Computed values

mBJ gives strontium titanium oxide [#99] (remark: doubtful) a m$_h$* (harmonic average over directions) of 1.394 m_e.

TPSS predicts that BaSrZrSnO$_6$ [#47] (superlattice, 1/1 stacking) has a m$_h$* (harmonic average over directions) of 1.155 m_e.

PBE+D3(BJ) predicts that 3R-MoSSe [#160] has a m$_h$* (harmonic average over directions) of 0.765 m_e.

LDA predicts that CuTaO$_3$ [#167] (remark: doubtful) has a m$_h$* (harmonic average over directions) of 2.700 m_e.

PBE gives HfTiSi$_2$O$_8$ [#65] (superlattice, 2/2 stacking) a m$_h$* (harmonic average over directions) of 1.934 m_e.

WC predicts that WMoSe$_2$S$_2$ [#187] (superlattice, 2/2 stacking) (remark: doubtful) has a m$_h$* (harmonic average over directions) of 0.836 m_e.

PBE predicts that PdPtAs$_4$ [#5] (superlattice, 2/2 stacking) has a m$_h$* (harmonic average over directions) of 0.752 m_e.

SCAN predicts that Y2TaNbO8 [P-1] (2 + 2 superlattice) has a m$_h$* (harmonic average over directions) of 1.797 m_e.

GLLB-SC gives Zn$_2$Cd$_2$S$_2$TeSe [#42] (superlattice, 1/1 stacking) a m$_h$* (harmonic average over directions) of 0.309 m_e.

PBEsol predicts that Rb$_4$KNaAu$_2$O$_2$ [#123] (superlattice, 1/1 stacking) has a m$_h$* (harmonic average over directions) of 1.449 m_e, a shear modulus (VRH average) of 11.62 GPa, a polycrystalline Young's modulus (Hill) of 29.20 GPa, an elastic stiffness coefficient c$_{11}$ of 42.33 GPa, an elastic stiffness coefficient c$_{12}$ of 6.08 GPa and an elastic stiffness coefficient c$_{13}$ of 8.92 GPa.

PBE gives CsRbBr$_2$ [#123] (superlattice, 4/4 stacking) (remark: doubtful: the result may have an error that comes from the set-up or the analysis) a m$_h$* (harmonic average over directions) of 3.711 m_e.

PBE+D3(BJ) gives MoTeSe [#160] a m$_h$* (harmonic average over directions) of 1.063 m_e, a shear modulus (VRH average) of 37.29 GPa, a polycrystalline Young's modulus (Hill) of 90.84 GPa, an elastic stiffness coefficient c$_{11}$ of 158.8 GPa, an elastic stiffness coefficient c$_{12}$ of 37.06 GPa and an elastic stiffness coefficient c$_{13}$ of 21.16 GPa.